DFT results

baddeleyite-type hafnia, indium–yttrium defect pair (In_Hf–Y_Hf), defect charge -1, electron spin 1/2, point symmetry ~C1 by r2SCAN on HSE06 geometries (remark: this charge is never the stable one) -> net spin on all the Hf atoms -0.03 electrons, net spin on all the In atoms 0.00 electrons, net spin on all the O atoms 1.03 electrons, net spin on all the Y atoms 0.00 electrons